At the DFT (r2SCAN) level, Pt2GaSn (space group No. 187) shows a L* of 80, an a* of 2, a CIELAB b* of 8 and a CIELAB chroma C* of 8. At the DFT (r2SCAN) level, Hf2ZrInN (space group No. 123) shows a L* of 75, an a* of -6, a CIELAB b* of -7 and a CIELAB chroma C* of 9. According to DFT (r2SCAN), Hf3ZrCo (space group No. 65) has a L* of 79, an a* of 0.00, a CIELAB b* of 1 and a CIELAB chroma C* of 1. According to DFT (r2SCAN), SrAu2Ga5 (space group No. 12) has a L* of 86, an a* of -1, a CIELAB b* of 0.00 and a CIELAB chroma C* of 1. At the DFT (r2SCAN) level, Sr6PdPt2 (space group No. 162) shows a L* of 77, an a* of 1, a CIELAB b* of 22 and a CIELAB chroma C* of 22. According to DFT (r2SCAN), Ta2V3Mo (space group No. 166) has a L* of 83, an a* of 1, a CIELAB b* of -2 and a CIELAB chroma C* of 2. According to DFT (r2SCAN), CrPt6Al (space group P4/mmm) has a L* of 82, an a* of 2, a CIELAB b* of -2 and a CIELAB chroma C* of 3. According to DFT (r2SCAN), Mg2NiRh (space group No. 225) has a L* of 82, an a* of -1, a CIELAB b* of 4 and a CIELAB chroma C* of 4. According to r²SCAN+rVV10, TlEuS2 (space group No. 166) has a L* of 45, an a* of 2, a CIELAB b* of -10 and a CIELAB chroma C* of 10. At the DFT (r2SCAN) level, Sr2AgZn3 (space group No. 8) shows a L* of 83, an a* of 0.00, a CIELAB b* of 0.00 and a CIELAB chroma C* of 0.00. At the DFT (r2SCAN) level, MnCoNiGa (space group F-43m) shows a L* of 78, an a* of -6, a CIELAB b* of 13 and a CIELAB chroma C* of 14. At the DFT (r2SCAN) level, La6CoRuSn2 (space group No. 139) shows a L* of 75, an a* of 1, a CIELAB b* of 0.00 and a CIELAB chroma C* of 1. According to DFT (r2SCAN), LaYSc2S4 (space group No. 10) has a L* of 80, an a* of 3, a CIELAB b* of 43 and a CIELAB chroma C* of 43. According to DFT (r2SCAN), Zr3TiRu4 (space group Pmmm) has a L* of 78, an a* of 1, a CIELAB b* of 1 and a CIELAB chroma C* of 1. At the DFT (r2SCAN) level, LaZrCu (space group No. 63) shows a L* of 81, an a* of -1, a CIELAB b* of -2 and a CIELAB chroma C* of 2. According to DFT (r2SCAN), La2HfZrPt2 (space group Ibam) has a L* of 77, an a* of 1, a CIELAB b* of 1 and a CIELAB chroma C* of 2. At the DFT (r2SCAN) level, La3Ru2Cu4 (space group No. 12) shows a L* of 81, an a* of 1, a CIELAB b* of 1 and a CIELAB chroma C* of 2. According to DFT (r2SCAN), SrCaPtAg (space group F-43m) has a L* of 80, an a* of 1, a CIELAB b* of 11 and a CIELAB chroma C* of 11. According to DFT (r2SCAN), VNi9In2 (space group No. 123) has a L* of 86, an a* of -2, a CIELAB b* of 4 and a CIELAB chroma C* of 5. According to DFT (r2SCAN), SrMgCu10 (space group No. 47) has a L* of 84, an a* of 3, a CIELAB b* of 6 and a CIELAB chroma C* of 7. At the r²SCAN+rVV10 level, Sn2SbSe3 (space group No. 71) shows a L* of 87, an a* of -4, a CIELAB b* of 0.00 and a CIELAB chroma C* of 4. According to DFT (r2SCAN), MnNiPtAl (space group No. 216) has a L* of 71, an a* of 2, a CIELAB b* of -1 and a CIELAB chroma C* of 2. According to DFT (r2SCAN), Sc2RuSn (space group No. 123) has a L* of 77, an a* of 3, a CIELAB b* of 2 and a CIELAB chroma C* of 4. At the DFT (r2SCAN) level, ScAg5Zn6 (space group No. 71) shows a L* of 88, an a* of 1, a CIELAB b* of 5 and a CIELAB chroma C* of 5. At the DFT (r2SCAN) level, NiB4 (space group No. 8) shows a L* of 66, an a* of -1, a CIELAB b* of 0.00 and a CIELAB chroma C* of 1. At the DFT (r2SCAN) level, HfFe4Sb (space group F-43m) shows a L* of 81, an a* of -2, a CIELAB b* of 3 and a CIELAB chroma C* of 4. According to DFT (r2SCAN), BaNiCuGe (space group No. 160) has a L* of 76, an a* of -6, a CIELAB b* of 17 and a CIELAB chroma C* of 18. According to r²SCAN+rVV10, Rb4TlBr6 (space group No. 128) has a L* of 44, an a* of 20, a CIELAB b* of 19 and a CIELAB chroma C* of 28. At the r²SCAN+rVV10 level, BaCoZnP (space group P4/nmm) shows a L* of 76, an a* of 8, a CIELAB b* of 1 and a CIELAB chroma C* of 8. According to DFT (r2SCAN), Y3AlC (space group Pm-3m) has a L* of 74, an a* of 1, a CIELAB b* of -9 and a CIELAB chroma C* of 9. At the DFT (r2SCAN) level, MgNi4Zn5 (space group P4/mmm) shows a L* of 79, an a* of 2, a CIELAB b* of 11 and a CIELAB chroma C* of 12. According to DFT (r2SCAN), ordered CaTa0.5Nb0.5N2 (space group No. 10) has a L* of 58, an a* of -13, a CIELAB b* of -7 and a CIELAB chroma C* of 14.